{"formula": "gaseous GaCl3(AsH3)", "case": "name: (arsine)trichlorogallium", "xc": "G0W0@ωB97X-D3(BJ)//ωB97X-D3(BJ)", "remark": "not checked against measurements", "binding energy of occupied level 2 (counted from the highest, with levels of like energy grouped) [eV]": 11.6, "binding energy of occupied level 3 (counted from the highest, with levels of like energy grouped) [eV]": 13.0, "binding energy of occupied level 4 (counted from the highest, with levels of like energy grouped) [eV]": 13.1, "binding energy of occupied level 5 (counted from the highest, with levels of like energy grouped) [eV]": 15.1, "binding energy of occupied level 6 (counted from the highest, with levels of like energy grouped) [eV]": 15.9, "binding energy of occupied level 7 (counted from the highest, with levels of like energy grouped) [eV]": 22.7}
{"formula": "CuAl2", "sg": "I4/mcm", "case": "V migration by the vacancy mechanism, on Al's site, paired with a vacancy of Al", "xc": "RPBE on r2SCAN geometries", "remark": "not checked against measurements; an upper bound; activation energies built on it missed their lab check", "migration barrier (within the (110) plane) [eV]": 1.21, "upper bound on the migration barrier (in all three dimensions) [eV]": 2.04, "top of the highest hop in which the guest moves (above the lowest guest-vacancy pair) [eV]": 1.15}
{"formula": "amorphous indium gallium zinc oxide with an atomic ratio of In:Ga:Zn = 3:2:1", "case": "O atom (bonded to 2 In and 2 Ga; 3.96 Å from the defect) at an O vacancy holding one H (charge +1; as H on metal; the missing O was bonded to 2 In and 1 Ga; nearest metals In at 1.9 Å, In at 2.1 Å, Ga at 2.7 Å, Ga at 3.1 Å and Ga at 3.4 Å)", "xc": "HSE06 on r2SCAN geometries", "remark": "such values missed their lab check; a learned potential made the glass", "quadrupole coupling C_Q of ¹⁷O [MHz]": -2.24}
{"formula": "Zr₂Al₂O₇ (amorphous)", "case": "reaction Zr-O + NH3 → Zr-NH2 + H-O of one molecule with one Zr-O bond, one reaction site selected for a low transition state, bond length 2.17 Å, 7 O on the attacked Zr, 1 Al and 2 Zr on the leaving O, angles to that bond at O of 99° and 138°", "xc": "rev-vdW-DF2 on r2SCAN+rVV10 geometries", "remark": "the same calculation in r2SCAN+rVV10 missed its lab check on reaction energies; a learned potential made the glass; other bonds change too; the search is unsure in glasses with a metal; the attacked bond doesn't fully break", "reaction energy (from the free gas and the empty glass, negative if favourable) [eV]": 0.93}
{"formula": "diamond cubic Si", "sg": "Fd-3m", "case": "As on Si's site next to Pt on Si's site, net spin 1 μB at charge 0 and 2 μB at charge -1", "xc": "HISS", "remark": "the spin is unsure; this method missed its lab check", "transition level above valence band (0/-1) [eV]": 1.18, "transition level below conduction band (0/-1) [eV]": 0.24}
{"formula": "OH-terminated anatase TiO₂(001) (4.7 terminal OH nm⁻²)", "case": "F atom (bonded to Cl) of intact adsorbed ClF3, at a coverage of 0.78/nm²", "xc": "PBEsol ΔSCF on r2SCAN+rVV10 geometries", "remark": "its lab check passed, but had no case like this; the real surface's full reconstruction is left out; partly dissociated, with a bond stretched by over 18%; less sure, as electrons probably drifted into a level that the hole pulls down", "core-level F 1s binding energy (from the vacuum level of the adsorbate-free surface, calibrated to one measured line) [eV]": 689.53}
{"formula": "Ba/Mo co-substituted ZrO₂ (monoclinic, P21/c) with cation fractions of 3.12% and 3.12%, respectively", "case": "no applied stress, one SQS realization with cell contents Zr₃₀BaMoO₆₄", "xc": "HSE06", "mean static permittivity (at fixed strain)": 22.3, "lowest principal static permittivity (at fixed strain)": 17.7, "middle principal static permittivity (at fixed strain)": 22.2, "highest principal static permittivity (at fixed strain)": 26.9}
{"formula": "InP", "sg": "F4̄3m", "case": "ordered alloy with Bi on 1 of 8 P sites, In₈P₇Bi (F4̄3m), uncharged cell, pure shear stress on (111) along [112̄], other stresses zero", "xc": "r2SCAN", "true shear stress (at 35% shear strain) [GPa]": 3.34, "true shear stress (at 38.5% shear strain) [GPa]": 3.39, "true shear stress (at 42% shear strain) [GPa]": 3.50}
{"formula": "(101) surface of α-cristobalite (SiO₂) with 4.9 Cl nm⁻²", "case": "recoil ejection of SiCl from the surface, 39.05 eV center-of-mass recoil of SiCl along the outward normal, with its Si atom 1.88 Å below the highest atom and 3 Si-O bonds to the substrate, cell area 1.63 nm², T = 0 K, one trajectory", "xc": "r2SCAN molecular dynamics", "rise of the SiCl (at 40.3 fs) [Å]": 3.53, "rise of the SiCl (at 47.53 fs) [Å]": 4.06, "rise of the SiCl (at 53.98 fs) [Å]": 4.52, "rise of the SiCl (at 61.74 fs) [Å]": 5.08, "rise of the SiCl (at 68.58 fs) [Å]": 5.56}
{"formula": "the reaction Ti(CH3)Cl* → Ti(CH3)* + Cl* on Al-terminated Al3Ti(110) precovered with 5.7 Al(CH3) per nm²", "case": "1.4 nm² cell", "xc": "harmonic transition-state theory on RPBE//rev-vdW-DF2", "remark": "the layer has a lower arrangement that the search missed; the barrier may be too high, as the path starts above the reactants' lowest state; the layer rearranges into a higher form than its reference, and a lower one may exist; the search may have missed a lower arrangement of the layer", "log10 of the forward rate constant in s⁻¹ (200 °C)": 0.4, "log10 of the forward rate constant in s⁻¹ (300 °C)": 2.5, "log10 of the forward rate constant in s⁻¹ (400 °C)": 4.0}
{"formula": "the reaction HI* → H* + I* on Mo(110) precovered with 2.3 acac per nm²", "case": "1.75 nm² cell, acac: acetylacetonate", "xc": "r2SCAN+rVV10//rev-vdW-DF2", "remark": "the same calculation in rev-vdW-DF2 missed its lab check on clean surfaces' barriers; the layer rearranges into a higher form than its reference, and a lower one may exist; the layer has a lower arrangement that the search missed; the saddle is mainly another motion than the bond's breaking", "reverse activation barrier from the separately adsorbed products [eV]": 3.39}
{"formula": "wurtzite AlN", "sg": "P63mc", "case": "Hf on Al's site next to Mg on Al's site, in its lowest form at each charge", "xc": "DD-r2SCAN", "remark": "not checked against measurements", "lowest principal value of the elastic dipole (positive if it expands the crystal) (charge -1, Fermi level at the valence band top) [eV]": 9.6, "middle principal value of the elastic dipole (positive if it expands the crystal) (charge -1, Fermi level at the valence band top) [eV]": 25.0, "highest principal value of the elastic dipole (positive if it expands the crystal) (charge -1, Fermi level at the valence band top) [eV]": 25.5}
{"formula": "reaction Ru(tmm)(CO)3* → Ru(CO)3* + tmm* on Al-terminated RuAl(100) precovered with 16.1 H per nm²", "case": "1.61 nm² cell, tmm: trimethylenemethane", "xc": "optB88-vdW//rev-vdW-DF2", "remark": "the same calculation in rev-vdW-DF2 missed its lab check on clean surfaces' barriers; DFT didn't follow the whole path; the top lies below the separated reactants or products", "activation barrier from the adsorbed reactant [eV]": -0.12, "energy of the transition state relative to the gas-phase reactant [eV]": -2.30}
{"formula": "aqueous reaction of two HF cleaving the Si-C bond of the SiC-or-SiCO cluster model Si(OH)₂F-CH₂SiH₃", "case": "associative mechanism, 3 additional explicit waters, preformed etchant complex at 1 mol/L", "xc": "ωB97M-V/C-PCM//B3LYP-D4", "remark": "this method missed its lab check; B3LYP-D4 and ωB97M-V disagree, so the saddle may be misplaced", "Gibbs energy barrier at 25 °C (largest rise from the reactants or any minimum reached first) [kJ/mol]": 143.5, "log10 of the Eyring rate per bond in s⁻¹ (25 °C, 1 mol/L of preassociated etchant)": -12.4}
{"formula": "reaction Ir(EtCp)(cod)* + O* → Ir(cyclo[C(CHCH3)CHCHCHCH])(cod)* + OH* on Ir(211)", "case": "cod: 1,5-cyclooctadiene", "xc": "harmonic transition-state theory on r2SCAN+rVV10//rev-vdW-DF2", "remark": "the same calculation in rev-vdW-DF2 missed its lab check on barriers; an adsorbate's ring lies on the surface, and has nearly left its metal; a lower path, on which other bonds change too, may exist; the barrier may be far too high, as the path may not begin at the reactant's lowest pose", "log10 of the forward rate constant in s⁻¹ (200 °C, per site at unit coverages)": -6.7, "log10 of the forward rate constant in s⁻¹ (300 °C, per site at unit coverages)": -3.1, "log10 of the forward rate constant in s⁻¹ (400 °C, per site at unit coverages)": -0.6, "log10 of the backward rate constant in s⁻¹ (300 °C, per site at unit coverages)": -11.3}
{"formula": "amorphous In-Zn oxide (In:Zn = 5:1)", "case": "O atom (bonded to 3 In and 1 Zn; 2.96 Å from the defect) at an O vacancy with one H 2.8 Å away (charge -1; as H on metal; the missing O was bonded to 3 In; the metals nearest to the vacant site are In at 1.5 Å, In at 1.9 Å, In at 2.3 Å, In at 2.8 Å and In at 3.4 Å)", "xc": "r2SCAN", "remark": "not checked against measurements; a learned potential made the glass; metals trap two of the electrons, and in HSE06 such forms are almost never as stable as charge +1; without the cell's charged background, about 0.2 eV higher per unit of positive charge; with the core hole its sign may differ", "initial-state O 1s binding-energy shift (relative to its element's mean in the defect-free film) [eV]": -0.05, "initial-state O 1s binding-energy shift (relative to the same atom without the defect) [eV]": -0.02}
{"formula": "Al(CH3)2 adsorbed on Al-terminated γ-TiAl(110) precovered with 10.2 CH3 per nm²", "case": "in-plane cell area 1.37 nm²", "xc": "RPBE//rev-vdW-DF2", "remark": "the same calculation in rev-vdW-DF2 missed its lab check on clean surfaces; the surface itself rearranges; a bond is so stretched that an adsorbate may be little more than its pieces; the layer rearranges into a higher form than its reference, and a lower one may exist; an adsorbed state may be short-lived; the layer has a lower arrangement that the search missed; may include a further rebuilding of the surface", "formation energy (against Al(s), CH4(g) and H2(g)) [eV]": 3.54, "change in adsorption energy from the clean surface (positive if weaker) [eV]": 2.42}
{"formula": "Si₃₀C₁₀O₅₅H₃₀ model of organosilicate glass (SiCOH) with a methyl-to-silicon ratio of 1:3", "case": "one NH3 molecule, at one supercell's bottleneck, with a closest H–H contact of 2.08 Å and its centre 1.11 Å from the nearest atom of the empty host", "xc": "transition-state theory on r2SCAN+rVV10", "remark": "not checked against measurements; the glass is a bond-switching model; a lower path may be missing; the top is approximate, as no saddle converged; uncertain by an order of magnitude or more; a real film may be far more permeable", "log10 of the permeability in mol/(m s Pa) (that cell's, dilute gas, 200 °C)": -17.9, "log10 of the permeability in mol/(m s Pa) (that cell's, dilute gas, 400 °C)": -16.9}
{"formula": "TS2 of Si-N scission by HF(aq) (silicon nitride modeled as the cluster Si(OH)₃-NH₂)", "case": "1 further explicit water, etchant at 1 mol/L, associative path; at this point: Si-N breaks", "xc": "ωB97M-V/SMD//B3LYP-D4", "Si-N Wiberg bond order (bond to the leaving group)": 0.12, "intrinsic atomic orbital charge on the central Si [e]": 1.97, "intrinsic atomic orbital charge on the leaving N [e]": -0.85}
{"formula": "polar orthorhombic (Pca21) Hf0.5Zr0.5O2 with Ho on 12.5% of the cation sites and compensating vacancies on 3.12% of the O sites", "case": "stress-free, one quasi-random Hf14Zr14Ho4O62 cell", "xc": "r2SCAN+rVV10", "mean Bader charge of Ho [e]": 2.21, "mean Bader charge of Hf [e]": 2.72, "mean Bader charge of Zr [e]": 2.68, "mean Bader charge of O [e]": -1.36}
{"formula": "Ir₃Ta", "sg": "Pm3̄m", "case": "AuCu₃-type (L1₂)", "xc": "r2SCAN", "Bader charge of Ir (on the site beside 8 Ir and 4 Ta) [e]": -0.59, "Bader charge of Ta (on the site beside 12 Ir) [e]": 1.77}
{"formula": "amorphous In-Ga-Zn oxide (In:Ga:Zn = 2:1:3)", "case": "O atom (bonded to 1 In and 3 Zn; 3.12 Å from the defect) at an O vacancy (charge +2; the missing O was bonded to 3 In and 1 Zn; nearest metals In at 2.3 Å, In at 2.3 Å, In at 2.4 Å, Zn at 2.8 Å and Zn at 3.3 Å)", "xc": "r2SCAN", "remark": "such values missed their lab check; a learned potential made the glass", "quadrupole coupling C_Q of ¹⁷O [MHz]": -1.86, "field-gradient asymmetry η": 0.68}
{"formula": "neutral aqueous hydrolysis of Ge(OH)₃–OGe(OH)₃ (a cluster mimicking GeO₂) at the Ge–O bond", "case": "no further explicit waters, etchant at 1 mol/L, direct path with no adduct", "xc": "ωB97M-V/SMD//B3LYP-D4", "remark": "this method missed its lab check", "gas-phase electronic part of the Gibbs energy barrier at 25 °C [kJ/mol]": 52.0, "continuum solvation part of the Gibbs energy barrier at 25 °C [kJ/mol]": 21.0, "zero-point part of the Gibbs energy barrier at 25 °C [kJ/mol]": 3.0, "thermal enthalpy part of the Gibbs energy barrier at 25 °C [kJ/mol]": -4.5, "entropic (-TΔS) part of the Gibbs energy barrier at 25 °C [kJ/mol]": 33.1}
{"formula": "zinc at the coincidence-lattice interface between the (001) faces of Cu and TiN", "case": "Γ = 1/0.83 atoms/nm², 13:9 interface supercell, twisted by 33.7°, TiN lattice strained 1.5% and 1.5%", "xc": "r2SCAN", "remark": "not checked against measurements; an idealized interface, with no sites tried inside the TiN", "free-surface segregation energy from a substitutional site in bulk Cu (negative if bound) (solute on the Cu fracture surface) [eV]": -0.42}